DFT results

Crystal	Space group	Theory	DOS within ~0.2 eV of E_F [states/eV per atom]
Hf3Mo2Pd	Cmmm, no. 65	HSE06	0.766